r2SCAN+rVV10 gives the reaction toluidine → C7H8N* + H* (by C-H scission, with the H going to the surface's N; toluidine = p-toluidine) on clean (100) surface of TiN (supercell area of 1.16 nm²) a d(H–N) of the new bond in the product of 1.03 Å.

r2SCAN+rVV10 predicts that the reaction ethanedithiol → C2H5S2* + H* (by S-H scission, opening one of the surface's Si-N bonds; ethanedithiol = 1,2-ethanedithiol) on amorphous Si3N4 film surface with NH2 and NH site densities of 4.3 and 4.3 nm⁻², respectively (supercell area of 1.16 nm²) (remark: its edge-sharing tetrahedra may be unusually reactive; one patch of a glass that a learned potential made; the slab has a lower form) has a d(H–N) of the new bond in the product of 1.01 Å and a d(S–Si) of the new bond in the product of 2.17 Å.